Calculations on a (110)-oriented SrTiO3/BaTiO3 perovskite superlattice (3 and 1 cation planes in turn, stress-free, space group Pm, pseudocubic axes a ≤ b) with PBEsol (remark: the same calculation in r2SCAN+rVV10 missed its lab check; functionals disagree on how polar it is; the cell is polar, so this may be a frozen ferroelectric's response; its symmetry isn't settled; omits the quantum motion that keeps real SrTiO3 non-polar) yield a soft-mode frequency along a of 100 cm-1, a soft-mode frequency along b of 100 cm-1, a soft-mode frequency along c of 79 cm-1, a soft-mode share of the ionic permittivity along a of 0.28, a soft-mode share of the ionic permittivity along b of 0.28 and a soft-mode share of the ionic permittivity along c of 0.54.
With RPBE//rev-vdW-DF2, we obtain for Cl_ads on C54-TiSi2(111) with Si termination and a preadsorbed Si areal density of 18.4 nm⁻² (slab area 1.36 × 10⁻¹⁴ cm² per cell) (remark: the same calculation in rev-vdW-DF2 missed its lab check on clean surfaces; the surface itself rearranges; the layer rearranges into a lower form than its reference; an adsorbed state may be short-lived; the layer is metastable) an adsorption energy (negative if bound) of -3.58 eV and a change in adsorption energy from the clean surface (positive if weaker) of -0.71 eV.